{"formula": "MgSiO₃ (amorphous)", "case": "reaction Si-O + HF → Si-F + H-O of one molecule with one Si-O bond, at one 1.64 Å bond picked for a low transition state, with the attacked Si bonded to 4 O, and the leaving O to 1 Si and 2 Mg at angles of 125° and 141° to the bond, in the product", "xc": "r²SCAN+rVV10", "remark": "a learned potential made the glass; other bonds change too; the molecule splits at another bond first", "Bader charge of the attacked Si [e]": 3.23, "Bader charge of the leaving O [e]": -1.45, "Bader charge of the molecule's F [e]": -0.88, "Bader charge of the transferred H [e]": 0.61}